Calculated properties

[DFT-HSE06] non-crystalline SiO2 layer over a non-crystalline InGaZnO4 underlayer, added N atom (bonded to 2 O at 1.31 to 1.37 Å and 1 Zn at 2.15 Å; 2.7 Å into the amorphous InGaZnO4 from the interface) at an O vacancy with 2 N in place of 2 O beside it (charge +5; spin moment 1 μB; 1.4 Å into the amorphous InGaZnO4 from the interface) in a stack (remark: one small model of the interface; includes a wider rearrangement of the stack; an unsure alignment; atoms move off their sites; the defect has rebonded away from its first site): intrinsic-atomic-orbital (IAO) charge of N (ground state) = 0.05 e
[r²SCAN on r²SCAN+rVV10 geometries] bare Ti(0001) surface, C atom (in C4H10NSi; bonded to 3 H and N; one of 2 alike) of reacted SiMe2(NMe2)2 (split into C4H10NSi (on Ti), 2 × H (on Ti) and C2H6N (on Ti)), surface coverage 0.84 nm⁻² (remark: other products may be lower): Bader charge of C (ground state) = 0.43 e, range of the initial-state C 1s shifts over the like atoms (highest less lowest) = 0.11 eV
[binary-encounter-Bethe (BEB) theory on Hartree-Fock orbitals with an ωB97M-V threshold] gaseous SiCl3(NEt2), name: trichloro(diethylamino)silane (remark: this method missed its lab check): peak total electron-impact ionization cross section = 23.6 Å²
[RPBE//rev-vdW-DF2] the reaction Si2Cl6* → SiCl2SiCl3* + Cl* on Ni/Si-terminated NiSi(111) precovered with 1.9 acac per nm², 1.54 nm² cell, acac: acetylacetonate: energy of the transition state relative to the gas-phase reactant = 1.82 eV
[r²SCAN+rVV10] polar Pca2₁ HfO2 containing Sc on 6.25% of cation sites together with compensating O-site vacancies on 1.56% of O sites, Hf30Sc2O63 SQS (one configuration), (111) film strained biaxially by +3%, collective polarization reversal, anions crossing the cation planes, Pbcm-mediated (remark: not checked against measurements): switching barrier = 183.6 meV per formula unit, energy of the reversed state relative to the start, with the dopants left in place = -5.4 meV per formula unit, spontaneous polarization (half the charge switched along c) = 74.0 μC/cm², spontaneous polarization (normal to the film) = 41.5 μC/cm²
[rev-vdW-DF2] adsorbed CH2C(CH2)NCCH2 on Co/Si-terminated CoSi2(110): net Bader charge on the adsorbate = -1.97 e, work function change on adsorption (one adsorbate per 1.21 nm²) = -0.61 eV, highest harmonic wavenumber of the adsorbate = 3130 cm-1
[DFT-r2SCAN] amorphous GaZnO_x (Ga/Zn = 5/1), O atom (bonded to 3 Ga at 1.82 to 1.95 Å), non-defective cell, melt-quench realization 4 (remark: such values missed their lab check; a learned potential made the glass): quadrupole coupling C_Q of ¹⁷O = 4.83 MHz, field-gradient asymmetry η = 0.45
[r²SCAN on HSE06 geometries] monoclinic ZrO2 in P21/c, Nb on Zr's site next to interstitial O, charge 0, spin 1/2, about C1 symmetry, nucleus: O with 1 O at 2.03 Å and 3 Zr at 2.10 to 2.21 Å, 2.03 Å from the atom with the most spin (remark: this charge is never the stable one): quadrupole coupling eQVzz/h of ¹⁷O = -4.23 MHz, net spin on the atom (in its Voronoi cell) = 0.397 electrons
[RPBE//rev-vdW-DF2] reaction O2* → 2 O* on Ru(10-15) precovered with 0.6 cymene per nm², 1.69 nm² cell, cymene: p-cymene (remark: not checked against measurements; an adsorbed state may be short-lived; it may split as it lands; the search may have missed a lower arrangement of the layer): reaction energy (each species adsorbed separately) = -3.52 eV
[DFT-r2SCAN] amorphous In-Ga-Zn oxide (In:Ga:Zn = 1:2:1), Ga atom (bonded to 5 O; 3.74 Å from the defect) at interstitial H (charge -1; as H on metal; nearest metals Ga at 1.6 Å, Ga at 2.7 Å, Zn at 2.7 Å, Zn at 3.0 Å and Zn at 3.3 Å) (remark: not checked against measurements; a learned potential made the glass; usually not the lowest form at this charge; without the cell's charged background, about 0.2 eV higher per unit of positive charge; with the core hole its sign may differ): initial-state Ga 1s binding-energy shift (relative to its element's mean in the defect-free film) = 0.16 eV, initial-state Ga 1s binding-energy shift (relative to the same atom without the defect) = -0.11 eV
[r²SCAN with HSE06 band edges] inverse spinel zinc orthostannate in P4122, interstitial Pd, μ_i = μ_i(pure element) for every species (remark: a lower state may be missing; not checked against measurements): formation energy with Fermi level in mid gap = 2.63 eV, most stable charge with Fermi level in mid gap = 2 e
[binary-encounter-Bethe (BEB) theory on G0W0 levels//ωB97X-D3(BJ)] gaseous ZrEtCl, name: chloro(ethyl)zirconium (remark: not checked against measurements; a ground state's spin is unsure): total electron-impact ionization cross section at 8 eV = 0.518 Å², total electron-impact ionization cross section at 10 eV = 1.40 Å², total electron-impact ionization cross section at 12 eV = 2.49 Å², total electron-impact ionization cross section at 15 eV = 4.80 Å², total electron-impact ionization cross section at 20 eV = 8.38 Å², total electron-impact ionization cross section at 30 eV = 12.8 Å²
[BEEF-vdW + harmonic transition-state theory on rescaled rev-vdW-DF2 geometries and vibrations] outward diffusion of O at the Si-terminated ZrSi2(021) surface, axes c < a < b, the most weakly bound atom of an adsorbed layer of 4.9 O atoms/nm² (3 per cell), with the others left on the surface, from its most stable site 2.58 to 5.16 Å deep to that up to 2.58 Å deep (remark: not checked against measurements): log10 of the rate constant in s⁻¹ (200 °C) = 7.6, log10 of the rate constant in s⁻¹ (300 °C) = 8.6, log10 of the rate constant in s⁻¹ (400 °C) = 9.2
[r²SCAN+rVV10//rev-vdW-DF2] SiH3N(CH3)2 adsorbed on Ru/Si-terminated CsCl-type RuSi(110) precovered with 12.3 O per nm², 0.97 nm² cell (remark: the same calculation in rev-vdW-DF2 missed its lab check on clean surfaces; the surface itself rearranges; the layer rearranges into a lower form than its reference; an adsorbed state may be short-lived; it may split as it lands; the search may have missed a lower arrangement of the layer; may include a further rebuilding of the surface): adsorption energy (negative if bound) = -0.47 eV
[rev-vdW-DF2] pristine Si(100) in the p(2×2) asymmetric-dimer structure, band of the symmetric Hf-Cl stretch of Cl bonded to Hf (one mode per cell) at the reacting site after the step HfCl3* → HfCl2* + Cl* (earlier: HfCl4 dissociates at its bond to Cl), in-plane cell area of 1.2 nm² (remark: the product may have lower forms): harmonic wavenumber = 375 cm-1
[BEEF-vdW on rescaled rev-vdW-DF2 geometries] substitutional Hf at the Si site 0.4 Å below the Sc-terminated ScSi(010) surface, axes c < a < b (remark: the same calculation in rev-vdW-DF2 missed its lab check on pure metals; run without spin, though it may be magnetic): substitution energy (Hf taken from solid Hf, Si returned to solid Si) = 3.24 eV